Crystal & Space group & System & Functional & Remark & Result & experiment \\
\hline
HfZrO$_{4}$ & P2$_{1}$, #4 & - & r2SCAN & - & average volume per atom 11 Å³/atom & - \\
TbS & Pm$\bar{3}$m, #221 & - & r2SCAN & - & a* − b* -9.5 & - \\
L12 Fe3Ga & Pm-3m & - & r2SCAN & - & shear modulus μ 60 GPa; Young's modulus 161 GPa & - \\
Y4HfN5 & I4 & - & the bands' velocities (r²SCAN, with PBEsol's spin-orbit correction) & - & plasma frequency (r2SCAN, with any SOC correction) 4.03 eV & - \\
LiYMo$_{2}$O$_{8}$ & P$\bar{1}$, #2 & (001) facet & r2SCAN & - & ionisation energy 8.0 eV & - \\
Ni$_{7}$Pt & Fm$\bar{3}$m, #225 & (110) facet & r2SCAN & - & surface energy γ 2.4 J m-2 & - \\
K$_{2}$BeSe$_{2}$ & Ibam, #72 & - & r2SCAN & - & DOS effective mass of electrons m$_{de}$ 0.29 m0; hole density-of-states effective mass 2.85 m0; smallest splitting between the lowest and next conduction bands near the conduction band minimum 0.89 eV; minimum directional electron effective mass 0.28 m0; heaviest principal electron mass 0.32 m0; abs(E$_{c}$↑ − E$_{c}$↓) 0.00 eV & - \\
Cu$_{2}$ZnSnTe$_{2}$Se$_{2}$ & C2, #5 & (100) facet & r2SCAN & - & ionisation energy 4.8 eV & - \\
La$_{2}$Pt$_{3}$P & R$\bar{3}$m, #166 & - & Meep, on r²SCAN & - & WGP extinction ratio at λ = 365 nm 25.5 dB; transmittance of the wire-grid polarizer at 365 nm 65 % & - \\
BaCr$_{2}$O$_{4}$ & Pmmn, #59 & - & r2SCAN & - & density ρ 5.40 g/cc; decomposition energy (negative if stable) -60 meV per atom; crystal binding energy relative to isolated atoms 5.54 eV per atom & BaCr2O4 (orthorhombic): density = 4.9 g/cm³ \\
CaCdZn$_{2}$Se$_{4}$ & I$\bar{4}$, #82 & - & r²SCAN+rVV10 & - & density ρ 4.68 g/cc; decomposition energy (negative if stable) 122 meV per atom; crystal binding energy relative to isolated atoms 3.27 eV per atom & - \\
Bi$_{12}$ScO$_{20}$ & I23, #197 & - & r2SCAN & - & net magnetization 0.0 Bohr magnetons per atom & - \\
CuPdS$_{2}$ & Pmna, #53 & - & r2SCAN & without scattering by electrons; metallic, and in good metals electrons carry most of the heat; the lattice part leaves out scattering by electrons, so may be too high & Wiedemann–Franz electronic thermal conductivity at 300 K 24.00 W/m-K; BTE-calculated LTC along the a axis at 300 K using r2SCAN 15.62 W/m-K; lattice thermal cond. κ$_{latt}$ ∥ b (T = 300 K, r2SCAN, Boltzmann eq.) 17.73 W/m-K; lattice thermal conductivity κ$_{L}$ in the c direction at 300 K from the phonon BTE with the r2SCAN functional 21.73 W/m-K; isotopically pure average lattice thermal conductivity at 300 K (r2SCAN, BTE) 18.88 W/m-K; phonon thermal conductivity κ$_{ph}$ in the direction where it is highest, from the Boltzmann equation with r2SCAN at 300 K 21.73 W/m-K & - \\
TiV2O6 & Cm & - & r²SCAN+U & without scattering by spins & κ$_{L}$ along a at 300 K (BTE, r2SCAN+U) 6.59 W/m-K; lattice thermal conductivity along the b axis at 300 K (BTE, r2SCAN+U) 11.07 W/m-K; κ$_{L}$ along c at 300 K (r2SCAN+U, phonon BTE) 9.36 W/m-K; r2SCAN+U Boltzmann-transport lattice thermal conductivity κ$_{l}$ along the highest-κ direction at 300 K 11.07 W/m-K; average lattice thermal conductivity of the isotopically pure crystal at 300 K (BTE, r2SCAN+U) 8.90 W/m-K & - \\
alpha-Y$_{2}$TiO$_{5}$ & - & - & r2SCAN & - & net magnetization 0.0 Bohr magnetons per atom & - \\
V$_{5}$GaC$_{2}$ & Amm2, #38 & - & r2SCAN & - & average volume per atom 12 Å³/atom & - \\
AgHf$_{4}$N$_{3}$ & R$\bar{3}$m, #166 & (01$\bar{1}$5) facet & r2SCAN & - & WF 3.2 eV & - \\
ScSe$_{5}$ & Cmcm, #63 & (010) facet & r²SCAN+D4 & - & WF 5.7 eV & - \\
K$_{4}$Au$_{6}$S$_{5}$ & P$\bar{6}$2c, #190 & - & HSE06 & - & calculated E$_{g}$^dir 2.29 eV & - \\
Zn2SeS & P-4m2 & (110) surface & r2SCAN & - & surface energy γ 0.7 J m-2 & - \\
HfZr2C2 & C2/m & spin-orbit: if heavy & the bands' velocities (r²SCAN, with PBEsol's spin-orbit correction) & - & plasma frequency (r2SCAN, with any SOC correction) 3.54 eV & - \\
BiSbTe3 & P21/m & - & r²SCAN+rVV10 & - & average volume per atom 34 Å³/atom & - \\
Ca$_{2}$IrPdP$_{2}$ & Pmc2$_{1}$, #26 & - & r2SCAN & - & shear modulus μ 41 GPa; Young's modulus 108 GPa & - \\
NdScGe & I4/mmm, #139 & - & r²SCAN, from the optical spectrum & - & free-carrier plasma energy 2.18 eV & - \\
Ga4SbP3 & Amm2 & - & DD-r²SCANH with spin-orbit coupling & - & calculated electronic band gap 0.8 eV & - \\
SrO$_{2}$ & P2$_{1}$/m, #11 & without spin polarization & r2SCAN & - & E$_{form}$ -2.1 eV per atom & SrO2 (I4/mmm): formation enthalpy = -153.6 kcal/mol (298 K) \\
Hf$_{2}$Co & I4/mcm, #140 & (101) facet & r2SCAN & - & WF 3.9 eV & - \\
Ca2Cu3SbO6 & R-3c & - & Kwant, on bands from HSE06 with spin-orbit coupling & - & tunnelling current at a reverse bias of 0.3 V -3.9 log₁₀ of A/cm² & - \\
chalcopyrite InGaP$_{2}$ & - & - & HSE06+D3 & - & net magnetization 0.0 Bohr magnetons per atom & - \\
Al$_{2}$SbP & I$\bar{4}$2d, #122 & - & Boltzmann equation in r²SCAN & - & fraction of the phonon thermal conductivity carried by interband tunneling at 300 K (r2SCAN BTE) 0.49 %; max-to-min anisotropy ratio of the phonon thermal conductivity at 300 K from r²SCAN BTE calculations 1.08; lowest directional κ$_{L}$ at 300 K (r2SCAN, phonon BTE) 29.73 W/m-K; average phonon linewidth-to-frequency ratio at 300 K from the Boltzmann transport equation with r2SCAN 0.40 %; isotropic average of the lattice thermal conductivity tensor at 300 K (Boltzmann transport, r2SCAN meta-GGA) 31.31 W/m-K; isotropically averaged lattice contribution to the thermal conductivity for a crystallite size of 20 nm at 300 K (DFT, r2SCAN) 3.65 W/m-K & - \\
Nb$_{4}$W$_{2}$Mo$_{3}$ & P$\bar{3}$m1, #164 & (10$\bar{1}$6) facet & r2SCAN & - & surface energy γ 3.2 J m-2 & - \\
Sc4RhAl3 & Im-3m & - & r2SCAN & - & net magnetization 0.0 Bohr magnetons per atom & - \\